underdense amorphous InGaZnO₄ of density 5.24 g/cm³, In atom (bonded to 5 O at 2.05 to 2.20 Å) (the lower in coupling of 2 such), defect-free, melt-quenched sample 1 by DFT-r2SCAN (remark: such values missed their lab check, which had only other elements; a learned potential made the glass; the sign means little, as η is near 1) → ¹¹⁵In quadrupolar coupling constant C_Q -239 MHz, EFG tensor asymmetry 0.95